Computed values

| formula | system | theory | single-atom (Einstein) wavenumber (stiffest axis, with all other atoms held) [cm-1] |
|---|---|---|---|
| sapphire (aluminum(III) oxide) | substitutional Li impurity at the Al site (Li_Al), charge -2, C3 symmetry, atom: the defect's Li, with 6 O as neighbours | HSE06 at r2SCAN's lattice | 499 |